1. β-Si₃N₄(0001) (Cl: 6.0 nm⁻², NH: 6.0 nm⁻²), etch step (*N)2(*NH)SiCl + HF(g) + HF(g) → (*N)(*NH)SiClF + *NH + HF(g) (HF breaking the Si-N back bond (to *N), with a second HF as the proton's relay), simulation box with 1.50 nm² in-plane area: HSE06-D3(BJ)//r2SCAN+rVV10 with a ωB97M-V cluster correction (remark: not checked against measurements) ΔE_ads of the co-adsorbed reactant pair (negative if favorable) -0.51 eV, ΔE (separated reactants → separated products) 0.39 eV, reaction energy from separated reactants to adsorbed products 0.18 eV
2. otherwise H-saturated Si(110) surface, band of the symmetric Ge-H stretch of GeH3 bonded to Ge (2 modes per cell) at the reacting site after the step Ge2H6(g) → GeH3* + GeH3* (at two bonded surface atoms (bare Ge and bare Ge)), computational cell 1.3 nm² in area: r2SCAN+rVV10 (remark: the product may have lower forms) average length of the bonds undergoing the stretching vibration 1.532 Å, Cartesian IFC between the bonded atoms in the bond direction 15.5 eV/Å²
3. A-La₂O₃, Fe substitutional on La (Fe(La)), charge +2, spin 7/2, about Cs symmetry, nucleus: Fe with 4 O at 1.91 Å, part of the defect and with the most spin: PBEsol on HSE06 geometries (remark: not a gapped ground state in this method) net spin within the atom's Voronoi cell 3.926 electrons
4. MgZn₃Se₄ (P4̄3m), C substitutional on Zn (C(Zn)), atomically ordered alloy: hybrid DFT (HSE06) (remark: a further charge may be stable) max. stable charge state q 2 e
5. SiBrI₃(ads) → SiBrI₂(ads) + I(ads) on clean Si-terminated ZrSi₂(021), axes c < a < b: harmonic transition-state theory on RPBE//rev-vdW-DF2 (remark: no saddle, as the path falls straight to the products) log10 of the reverse rate constant in s⁻¹ at 300 °C, per site at unit coverages -0.9, log₁₀ of the surface reaction probability per collision from the gas phase at 300 °C -9.3
6. COH on Al-terminated D0₂₃-ZrAl₃(110): r2SCAN+rVV10//rev-vdW-DF2 (remark: the same calculation in rev-vdW-DF2 missed its lab check) E_f [CH₄(g)/H₂O(g)/H₂(g) reference] 2.59 eV
7. 2H-MoTe2 (P63/mmc), interstitial Cr, with the pure elements as reservoirs: rev-vdW-DF2 with HSE06 band edges (remark: a lower state may be missing; not checked against measurements) energy of defect formation with the Fermi level at the gap centre 1.33 eV, most stable charge state with the Fermi level at midgap 1 e
8. the reaction AlI3* → AlI2* + I* on Al-terminated θ-CuAl2(001) precovered with 2.2 Me-amd per nm², 1.83 nm² cell, Me-amd: N,N'-dimethylacetamidinate: harmonic transition-state theory on optB88-vdW//rev-vdW-DF2 (remark: the same calculation in rev-vdW-DF2 missed its lab check on clean surfaces' barriers; the layer has a lower arrangement that the search missed; the layer rearranges into a higher form than its reference, and a lower one may exist; may be too fast, as any rise to the separated fragments isn't counted) log10 of the reactive sticking coefficient at 300 °C, neglecting site blocking by the layer 0.0
9. Ti2AlC (P63/mmc), Y on Al's site: PBEsol on r2SCAN geometries (remark: not checked against measurements) solution energy of Y relative to bulk Y and bulk Al 1.42 eV
10. the reaction Al(iPr-amd)Cl* → AlCl* + iPr-amd* on Al-terminated NiAl(100), iPr-amd: N,N'-diisopropylacetamidinate: optB88-vdW//rev-vdW-DF2 (remark: the same calculation in rev-vdW-DF2 missed its lab check; DFT didn't follow the whole path) activation energy from the adsorbed reactant 1.05 eV
11. dissociation of adsorbed MoOCl₄ into adsorbed MoCl₄ and O on CH₃-precovered Mo(321) (7.2 CH₃ per nm²), slab area 1.11 × 10⁻¹⁴ cm² per cell: harmonic transition-state theory on optB88-vdW//rev-vdW-DF2 (remark: the same calculation in rev-vdW-DF2 missed its lab check on clean surfaces' barriers; the layer rearranges into a higher form than its reference, and a lower one may exist; the barrier may be too high, as the path starts above the reactants' lowest state; the search may have missed a lower arrangement of the layer; may be too fast, as any rise to the separated fragments isn't counted) log10 of the forward rate coefficient in s⁻¹ at 200 °C -1.9, log10 of the forward rate coefficient in s⁻¹ at 300 °C 0.9, log10 of the forward rate coefficient in s⁻¹ at 400 °C 2.8
12. monoclinic ZrO2 (P21/c), Rh on Zr's site, charge 0, spin 1/2, about C1 symmetry, nucleus: O with 1 Rh at 2.08 Å and 3 Zr at 2.18 to 2.30 Å, 2.08 Å from the atom with the most spin: r2SCAN on HSE06 geometries (remark: in a test radical the isotropic part was over 25% off the all-electron value) ¹⁷O A_iso -8.44 MHz, ¹⁷O anisotropic HFCC A_aniso (A∥ = A_iso + 2A_aniso) -7.04 MHz